Compound, Symmetry, Functional, Volume [Å³ per atom]
Y5AgSe4, C2/m, r²SCAN, 24